Formula	Space group	System	Functional	Result
tetragonal Ga₄Ta₂Sc	No. 139	ε_biax = -1.5% in the (001) plane	r2SCAN+SOC	V/N 16.7 Å³ per atom
tetragonal AgZn₂Au	No. 123	-	PET-MAD-S 1.6 (machine-learned potential)	C44 54.11 GPa; νH 0.395
body-centered cubic W	-	-0.5% uniaxial deformation along [110]	HSE06	N(E) within ~0.2 eV of EF 0.283 states/eV per atom; ⟨vF⟩ 10.27 10⁵ m/s
TiRuAl	Amm2	-1.5% uniaxial strain along [001]	PBEsol	V/N 15.1 Å³ per atom